First-principles data

formula	symmetry	functional	remark	hole effective mass (harmonic mean over directions) [m_0]
C4H5BrClN3	P-1	rev-vdW-DF2	doubtful	1.891